Computed values

the gas-phase reaction B(NMe2)(OH)2 → B(OH)2 + NMe2 by a collision-limit estimate on CCSD(T)//PBE0-D3(BJ) (remark: not checked against measurements) => log10 of the upper-bound first-order rate constant (s⁻¹) in the high-pressure limit at 200 °C -34.5, log10 of the upper-bound first-order rate constant (s⁻¹) in the high-pressure limit at 300 °C -25.1, log10 of the upper-bound first-order rate constant (s⁻¹) in the high-pressure limit at 400 °C -18.5